Compound; Space group; System; Functional; Remark; Heat of solution at saturation [eV]; Change of volume [Å³ per solute atom]
lanthanum indium germanide (La3In4Ge); No. 140; single tin impurity atom; r²SCAN; it replaces Ge; -0.12; 8.1